Simulation summary

| Crystal | Symmetry | Case | Theory | Remark | γ_surf [J/m²] | expt. |
|---|---|---|---|---|---|---|
| LaYPS | R3m, rhombohedral | (11-20) facet, thickness t = 4.0 Å | MACE-MPA-0 (machine-learned potential) | - | 0.98 | - |
| aluminium oxide (Al2O3) | P63/mmc, hexagonal | (10-10) facet, thickness t = 5.2 Å | rigid-ion Morse (force field) | - | 2.31 | Al2O3 (phase not stated): mean surface energy 0.905 J/m² (polycrystal) |
| Nb5WMn4 | P4/mmm | (101) surface, 12.0 Å film | r²SCAN | - | 2.40 | - |
| Zr2AuAg | P4mm | (110) surface, 7.4 Å film | r²SCAN | - | 1.59 | - |
| intermetallic TiCu8 | I4/mmm, tetragonal | (110) facet, thickness t = 10.9 Å | r²SCAN | - | 1.56 | - |
| ordered RbCl0.8I0.2 | C2/m, monoclinic | (110) facet, thickness t = 13.4 Å | PBEsol | - | 0.26 | - |
| CaLa2Pt2PdSn3 | Amm2, orthorhombic | (110) facet, thickness t = 7.9 Å | PBEsol | - | 1.24 | - |
| TaIr5 | Cmmm | (100) surface, 3.9 Å film | HSE12s | doubtful: it includes the strain energy of another functional's geometry | 3.54 | - |
| intermetallic MgTiZn2 | Fm-3m, cubic | (110) facet, thickness t = 8.9 Å | PET-MAD-S 1.6 (machine-learned potential) | - | 1.29 | - |
| intermetallic CaPtGa2 | Cmcm, orthorhombic | (001) facet, thickness t = 3.5 Å | HSE06 | doubtful: it includes the strain energy of another functional's geometry | 1.12 | - |
| Ag7Cu2 | P-3m1 | (10-11) surface, 9.7 Å film | EAM (force field) | - | 0.98 | - |
| Ca4PtAu | C2/c | (001) surface, 5.5 Å film | HSE06 | doubtful: it includes the strain energy of another functional's geometry | 0.62 | - |
| MgZn4S3Te2 | R3m, rhombohedral | (11-20) facet, thickness t = 4.0 Å | HSE06 | - | 0.18 | - |
| Ti4MoC4 | I4/m | (001) surface, 4.3 Å film | r2SCAN+SOC | - | 1.81 | - |
| Al5P2AsSb2 | Imm2, orthorhombic | (100) facet, thickness t = 6.1 Å | HISS+SOC | doubtful: it includes the strain energy of another functional's geometry | 0.86 | - |
| SrRu2GeAs | I4mm, tetragonal | (100) facet, thickness t = 8.5 Å | PBEsol | - | 1.71 | - |